DFT results

When MoRu3RhAl3 [Amm2] is calculated with PBEsol, the elastic Debye temperature is 511.0 K.